We ran r2SCAN meta-GGA on Zn₁₁Ba [I4₁/amd] and found that its average Bader volume per Ba atom is 24.3 Å³ and its average Bader volume per Zn atom is 15.8 Å³.